{"formula": "GaNiTa", "case": "(110) film, approximately 12 Å thick", "xc": "HISS+SOC", "calculated E_gap [eV]": 0.00}
{"formula": "RuIn3", "sg": "P42/mnm", "case": "(100) surface, 17.5 Å film", "xc": "HSE06 hybrid DFT", "calculated E_gap [eV]": 0.00}
{"formula": "Rh2Ru (001) surface", "sg": "I4/mmm", "case": "film 22.7 angstroms in thickness", "xc": "HISS", "calculated E_gap [eV]": 0.00}
{"formula": "InLuN5Sc2Y", "sg": "C2", "xc": "HSE06 hybrid DFT", "calculated E_gap [eV]": 1.86}
{"formula": "Ba3Ga2Ge2 (010) surface", "sg": "Immm", "case": "film 7.5 angstroms in thickness", "xc": "HSE06 hybrid DFT", "calculated E_gap [eV]": 0.00}
{"formula": "Br2Li4O (100) surface", "sg": "I4/mmm", "case": "film 3.9 angstroms in thickness", "xc": "r2SCAN meta-GGA", "calculated E_gap [eV]": 4.46}
{"formula": "AgZnVO4", "case": "(100) film, about 8 Å thick, with Se for the outermost O", "xc": "DFT-LDA", "calculated E_gap [eV]": 1.36}
{"formula": "Co2NiSe4", "sg": "C2/m", "xc": "HSE06 hybrid DFT", "calculated E_gap [eV]": 0.00}
{"formula": "Ga5NP4 (100) surface", "sg": "Imm2", "case": "film 3.7 angstroms in thickness", "xc": "HSE06@PBE", "calculated E_gap [eV]": 2.94}
{"formula": "Al3Ti2Zn", "sg": "P2/m", "xc": "HSE06 hybrid DFT", "calculated E_gap [eV]": 0.00}
{"formula": "HfC (hafnium monocarbide)", "sg": "P6_3/mmc", "xc": "MS-PBEl", "calculated E_gap [eV]": 0.00}
{"formula": "Au8Cu2Mn", "case": "(110) film, thickness ≈ 8 Å, indices referred to the ordered cell, Ag substituted for the outermost Au", "xc": "HSE06 hybrid DFT", "calculated E_gap [eV]": 0.00}